DFT results

compound & symmetry & functional & energy of mixing from Cd3HgTe4 and Cd3HgS4 in the Cm structure [meV/atom] \\
\hline
Cd3HgTe2S2 & Cm & DFT (PBEsol) & 47.58 \\